## monoclinic HfVS2Te2 (P2/m, No. 10), As at the Te position, sublattice concentration 1/8
PET-OMat-S (machine-learned potential) results
remark: doubtful: it includes the strain energy of another functional's geometry
ΔE_sub: 0.7 eV

## cubic HfCoNiIn (F-43m, No. 216), Pd at the Ni position, sublattice concentration 1/8
r2SCAN meta-GGA results
ΔE_sub: -0.4 eV

## tetragonal Pt5InGe (P4/mmm, No. 123), Ag at the Pt position (12-fold site), sublattice concentration 1/20
DFT (PBEsol) results
ΔE_sub: 0.1 eV

## tetragonal Y2Rh5As2 (P4/mmm, No. 123), Ni at the Rh position (14-fold site), sublattice concentration 1/20
N12 results
ΔE_sub: 0.3 eV

## rhombohedral Ca4Ag2InGa (R-3m, No. 166), Si at the Ga position, sublattice concentration 1/4
SevenNet-l3i5 (machine-learned potential) results
ΔE_sub: 0.1 eV

## CoPt4Ni3Si8 (Pm), Au substituting for Pt (site 1 of 4), 1 in 8
r2SCAN-L results
remark: doubtful: it includes the strain energy of another functional's geometry
ΔE_sub: 1.9 eV

## orthorhombic MgSiO3 perovskite, Mo at the Mg position, sublattice concentration 1/8
r2SCAN meta-GGA results
remark: doubtful: the cell isn't fully relaxed
ΔE_sub: 7.0 eV

## Sn2Ge3 (C2/m), Sb substituting for Ge (site 2 of 3), 1 in 18
SOGGA11 results
remark: doubtful: it includes the strain energy of another functional's geometry
ΔE_sub: 0.5 eV

## tetragonal La5GaTe8 (I-4, No. 82), Sr at the La position (site 2 of 2), sublattice concentration 1/10
HSE06 hybrid DFT results
remark: doubtful: it includes the strain energy of another functional's geometry
ΔE_sub: 1.3 eV

## ScTaGa (P4/nmm), Si substituting for Ga, 1 in 8
DFT-LDA results
remark: doubtful: it includes the strain energy of another functional's geometry
ΔE_sub: -0.7 eV

## tetragonal BaRh2P2 (I4/mmm, No. 139), Ir at the Rh position, sublattice concentration 1/10
DFT (PBEsol) results
ΔE_sub: 0.3 eV

## Pb3CdS2Te2 (Pm), Ag substituting for Cd, 1 in 4
HSE06 hybrid DFT results
remark: doubtful: it includes the strain energy of another functional's geometry
ΔE_sub: 1.2 eV

## 1T-SnS2, Ta at the Sn position, sublattice concentration 1/9
MACE-MPA-0+D3(BJ) (machine-learned potential) results
ΔE_sub: -1.5 eV

## trigonal TiPt2S5Se (P3m1, No. 156), I at the Se position, sublattice concentration 1/4
PET-OMat-S+D3(BJ) (machine-learned potential) results
ΔE_sub: 0.0 eV

## trigonal S (P32, No. 145), substitutional Mg (site 1 of 2), sublattice concentration 1/27
PBEsol+D3(BJ) results
remark: doubtful: it includes the strain energy of another functional's geometry
ΔE_sub: -1.1 eV

## tetragonal Sc2MoGa5 (I4mm, No. 107), Mg at the Sc position, sublattice concentration 1/8
DFT (PBEsol) results
ΔE_sub: 1.4 eV

## orthorhombic LiCaSb (Pnma, No. 62), Cd at the Li position, sublattice concentration 1/8
HSE06 hybrid DFT results
remark: doubtful: it includes the strain energy of another functional's geometry
ΔE_sub: 1.7 eV

## Fe13Ge3 (Pm-3m), Zn substituting for Ge, 1 in 6
r2SCAN meta-GGA results
ΔE_sub: 0.2 eV

## reidite (ZrSiO4), Sn at the Zr position, sublattice concentration 1/8
HSE06 hybrid DFT results
ΔE_sub: 6.8 eV

## monoclinic Ga3Al2P3Sb2 (Cm, No. 8), S at the P position (site 2 of 2), sublattice concentration 1/9
DFT (PBEsol) results
ΔE_sub: 0.2 eV

## orthorhombic Bi2OS2 (Cmme, No. 67), As at the S position (4-fold site), sublattice concentration 1/12
PET-OMat-S (machine-learned potential) results
remark: doubtful: it includes the strain energy of another functional's geometry
ΔE_sub: 1.4 eV

## rhombohedral Sb2Se2Te (R-3m, No. 166), Ag at the Sb position, sublattice concentration 1/14
r2SCAN+D3(BJ) results
remark: doubtful
ΔE_sub: 0.6 eV

## HgZn3Te4 (Pmn21), S substituting for Te (site 1 of 3), 1 in 16
r2SCAN meta-GGA results
ΔE_sub: -0.3 eV

## ferroelectric LiTaO3, Rh at the Ta position, sublattice concentration 1/8
HSE06 hybrid DFT results
remark: doubtful: it includes the strain energy of another functional's geometry
ΔE_sub: 9.8 eV